DFT results

formula; method; remark; result
SiYON glass (22.9 at.% Si, 16.6 at.% Y, 39.9 at.% O and 20.6 at.% N); DFT-r2SCAN; a learned potential made the glass; formation energy -2.614 eV/atom
amorphous Ge50Si13Te37; r2SCAN with HSE06's shift; "a learned potential made the glass; this method failed a lab check: Tauc gap, between like materials"; calculated Tauc gap 0.489 eV
lanthanum scandium hafnium oxide glass (La0.39Sc0.39Hf0.22O1.61); r2SCAN+rVV10; a learned potential made the glass; "density 6.139 g/cm³; Young's modulus 106 GPa; mean coordination of the cations 6.20; mean bond length 2.259 Å; formation energy -3.77 eV/atom"
Ta-Hf-Sc-O glass (cation ratio Ta:Hf:Sc = 80:13:7); DFT-r2SCAN; a learned potential made the glass; static dielectric constant 18.0
SiBBaON glass (23.8 at.% Si, 10.4 at.% B, 4.2 at.% Ba, 49.9 at.% O and 11.7 at.% N); DFT-r2SCAN; a learned potential made the glass; static dielectric constant 5.97
aluminum silicon lanthanum oxide glass (Al0.5Si0.37La0.13O1.685); DFT-r2SCAN; a learned potential made the glass; formation energy -3.122 eV/atom
amorphous N43Si31H26 at 2.112 g/cm³; r2SCAN+rVV10; a learned potential made the glass; "Young's modulus 99.8 GPa; mean bond length 1.758 Å; formation energy -0.789 eV/atom; pressure -1.5 GPa"
AlZrHfON glass (30.2 at.% Al, 9.2 at.% Zr, 2.5 at.% Hf, 36.6 at.% O and 21.5 at.% N); DFT-r2SCAN; a learned potential made the glass; static dielectric constant 13.5
Sb-Te-Ge glass (34 at.% Te and 30 at.% Ge, balance Sb); r2SCAN+rVV10; a learned potential made the glass; "density 5.745 g/cm³; Young's modulus 29.4 GPa; mean coordination 3.09; mean bond length 2.749 Å; formation energy 0.0871 eV/atom"
zinc germanium magnesium gallium oxide glass (Zn0.54Ge0.3Mg0.09Ga0.07O1.335); r2SCAN with HSE06's shift; a learned potential made the glass; refractive index at 633 nm 1.883
SiAlON glass (30.8 at.% Si, 9.2 at.% Al, 29.4 at.% O and 30.6 at.% N); DFT-r2SCAN; a learned potential made the glass; static dielectric constant 7.64
amorphous Si61B26Mg13 oxide; DFT-r2SCAN; a learned potential made the glass; static dielectric constant 4.35
As-Se-Si glass (40.5 at.% Se and 11.5 at.% Si, balance As); r2SCAN+D3; a learned potential made the glass; formation energy -0.0689 eV/atom
Se-Te-Ge glass (21 at.% Te and 5 at.% Ge, balance Se); DFT-r2SCAN; a learned potential made the glass; static dielectric constant 14.6
aluminum zirconium oxide glass (Al0.52Zr0.48O1.74); r2SCAN+rVV10; a learned potential made the glass; "density 4.501 g/cm³; Young's modulus 145 GPa; mean coordination of the cations 5.56; mean bond length 1.994 Å; formation energy -3.44 eV/atom"
silicon calcium zirconium oxide glass (Si0.6Ca0.2Zr0.2O1.8); r2SCAN with HSE06's shift; a learned potential made the glass; "calculated Tauc gap 5.98 eV; refractive index at 633 nm 1.684"
Te-As-Ga-Ge glass (13 at.% As, 13 at.% Ga and 5 at.% Ge, balance Te); DFT-r2SCAN; a learned potential made the glass; static dielectric constant 24.6
hafnium yttrium aluminum oxide glass (Hf0.45Y0.3Al0.25O1.725); r2SCAN+rVV10; a learned potential made the glass; "density 6.912 g/cm³; Young's modulus 132 GPa; mean coordination of the cations 6.04; mean bond length 2.118 Å; formation energy -3.66 eV/atom"
amorphous Sn61In39 oxide; DFT-r2SCAN; a learned potential made the glass; static dielectric constant 17.0
Co-B-Ta-Cr glass (20 at.% B, 11 at.% Ta and 9 at.% Cr, balance Co); DFT-r2SCAN; a learned potential made the glass; "density 9.703 g/cm³; mean coordination 12.0; mean bond length 2.470 Å; formation energy 0.0129 eV/atom"
Se-Te-Ge glass (22 at.% Te and 16 at.% Ge, balance Se); r2SCAN+rVV10; a learned potential made the glass; "density 4.616 g/cm³; Young's modulus 15.4 GPa; mean coordination 2.37; mean bond length 2.462 Å; formation energy -0.0571 eV/atom"
Se-Si-Ge glass (19 at.% Si and 14 at.% Ge, balance Se); DFT-r2SCAN; a learned potential made the glass; static dielectric constant 7.25
gallium aluminum silicon tin oxide glass (Ga0.35Al0.27Si0.2Sn0.18O1.69); DFT-r2SCAN; a learned potential made the glass; static dielectric constant 10.0
Co-Nb-Si-Hf glass (20 at.% Nb, 15 at.% Si and 10 at.% Hf, balance Co); DFT-r2SCAN; a learned potential made the glass; "density 9.152 g/cm³; mean coordination 12.2; mean bond length 2.659 Å; formation energy -0.184 eV/atom"